Calculations on PtCrRhO6 (space group P-31c) with r2SCAN meta-GGA yield a calculated whole band gap of the insulating spin of 1.33 eV.

Calculations on EuPtIn₄ (space group Cmcm, #63) with r2SCAN meta-GGA yield an electrons per atom (filled shells, In 5s) of 1.1, a band centre from the Fermi level (filled shells, In 5s) of -5.62 eV, an electrons per atom (filled shells, In 5p) of 1.9 and a band centre from the Fermi level (filled shells, In 5p) of -3.16 eV.

Calculations on Pd₁₂Cu₆Sb (space group R3̄, #148) with r2SCAN meta-GGA yield a nearest neighbours (Pd–Cu) of 2.65 Å, a nearest neighbours (Pd–Pd) of 2.65 Å and a nearest neighbours (Pd–Sb) of 2.76 Å.

With r2SCAN meta-GGA, we obtain for RuRhZnSb (space group F4̄3m, #216) an interband ε2 (0.5 eV) of 31, an interband ε2 (0.75 eV) of 30, an interband ε2 (1 eV) of 26, an interband ε2 (1.25 eV) of 23, an interband ε2 (1.5 eV) of 20 and an interband ε2 (2 eV) of 24.

With r2SCAN+U+rVV10, we obtain for C₁₀H₂₄CoN₂O₁₆S₂ (space group P1̄, #2) a mean Bader charge (N) of -1.39 e, a mean Bader charge (H) of 0.50 e, a mean Bader charge (Co) of 1.49 e, a mean Bader charge (C) of 0.33 e, a mean Bader charge (O) of -1.31 e and a mean Bader charge (S) of 3.43 e.

Calculations on Hf₆VRh₅ (space group Pmmn, #59) with r2SCAN meta-GGA yield a sizes of spin moments (with spin-orbit coupling, V) of 2.13 μB and a net spin moment (with spin-orbit coupling) of 2.65 μB per formula unit.

Calculations on molybdenum phosphide (MoP) (space group I4₁md, #109) with r2SCAN meta-GGA yield an electrons per atom (filled shells, Mo 4d) of 5.5, a band centre from the Fermi level (filled shells, Mo 4d) of -3.43 eV, an electrons per atom (filled shells, P 3p) of 3.4 and a band centre from the Fermi level (filled shells, P 3p) of -4.95 eV.

With r2SCAN meta-GGA, we obtain for Ta₅Ga₃B (space group P6₃/mcm, #193) an absorption of a small sphere in water (400 to 700 nm) of 12 μm²/μm³ and an absorption of a small sphere in water (700 to 1350 nm) of 4.7 μm²/μm³.

Calculations on ordered YIn₀.₈Al₀.₂ (space group P4/mmm, #123) with r2SCAN meta-GGA yield a width of hyperbolic range of 0.00 eV and a mean interband ε2 from 800 to 2500 nm of 30.

With r2SCAN meta-GGA, we obtain for V₅TcSi₂ (space group P4̄m2, #115) a field gradient Vzz (Tc) of 11.6 ×10²¹ V/m², a field gradient's asymmetry (Tc) of 0.00, a quadrupole coupling size (Tc) of 36.2 MHz, a highest NQR line (Tc) of 6.04 MHz, a field gradient Vzz (Si) of -0.52 ×10²¹ V/m² and a field gradient's asymmetry (Si) of 0.35.

Calculations on C₇H₆ClNO₅ (space group P1̄, #2) with r2SCAN+rVV10 yield a nearest neighbours (H–O) of 0.97 Å, a nearest neighbours (C–H) of 1.08 Å, a nearest neighbours (C–O) of 1.22 Å, a nearest neighbours (O–N) of 1.22 Å, a nearest neighbours (C–C) of 1.38 Å and a nearest neighbours (C–Cl) of 1.73 Å.

Calculations on La2NiGa3 (space group Cm) with r2SCAN meta-GGA yield a formation energy of -0.63 eV/atom.

With r2SCAN meta-GGA, we obtain for LaInSn6 (space group P4/mmm) a colour CIELAB (L*) of 88, a colour CIELAB (a*) of 2, a colour CIELAB (b*) of -1 and a colour CIELAB (C*) of 2.

With r2SCAN meta-GGA, we obtain for La₂Pd₄Si₃P (space group P4mm, #99) a resistivity times mean free path along worst axis of 16.4 ×10⁻¹⁶ Ω m².

With HSE06 hybrid DFT, we obtain for Ta2MoTe6 (space group Cm) a calculated band gap of 0.00 eV.

With r2SCAN meta-GGA, we obtain for KRhCdH₆ (space group P312, #149) a hole mass (in the ab plane) of 0.74 m_e and a hole mass (along c) of 3.4 m_e.